Simulation summary

[DFT (LDA)] C2Cs2Pd [P-3m1]: m_h* (harmonic average over directions) = 0.571 m0
[DFT (r2SCAN)] TiNbCo4 [F-43m], +1.5% biaxial strain in the (001) plane (remark: doubtful): V/N = 13 A^3/atom
[PET-OMat-S (machine-learned potential)] B2Fe2NiPt [Fmm2]: softest optical mode frequency at q = 0 (negative if unstable) = -140.2 cm⁻¹
[DFT (r2SCAN)] AlAs6Ga2In3 [Cm]: electron band mass = 0.04 m0